monoclinic SiAs (C2/m) / r2SCAN+rVV10 / formation energy per atom -0.11 eV atom⁻¹
BaThIr₂Si₆ (P4mm, #99) / DFT (r2SCAN) / formation energy per atom -0.72 eV atom⁻¹
ZnGa₂GeN₄ (Pmn2₁, #31) / DFT (r2SCAN) / formation energy per atom -0.48 eV atom⁻¹
PtTeSe (P3m1) / vdW-DF3-opt2 / formation energy per atom -0.38 eV atom⁻¹
HfTi₃W₂Al₂ (Pn3̄m, #224) / DFT (r2SCAN) / formation energy per atom -0.22 eV atom⁻¹
LaAg₄Zn₄In₄ (I4/mcm, #140) / DFT (r2SCAN) / formation energy per atom -0.19 eV atom⁻¹
WMoS₈ (P1, #1) / vdW-DF-cx / formation energy per atom -0.52 eV atom⁻¹
LiBaIrF₆ (P2₁/c, #14) / DFT (r2SCAN) / formation energy per atom -2.83 eV atom⁻¹
K₅AlO₄ (Pbca, #61) / DFT (r2SCAN) / formation energy per atom -1.89 eV atom⁻¹
RaThHg₂Tl₂ (P6̄m2, #187) / DFT-PBEsol / formation energy per atom -0.32 eV atom⁻¹
Rb₃KGa₄O₈ (P2₁/c, #14) / r2SCAN+rVV10 / formation energy per atom -2.06 eV atom⁻¹
Ta₂WRe (Fm3̄m, #225) / DFT (r2SCAN) / formation energy per atom -0.32 eV atom⁻¹